Calculated properties

Formula	Space group	System	Method	Defect formation enthalpy ΔHf [eV]
rhombohedral Rb₄STe	R3̄m, no. 166	neutral Rb-site vacancy (V_Rb) (4-fold site), 24-atom supercell, referenced to the pure elements	r2SCAN	2.96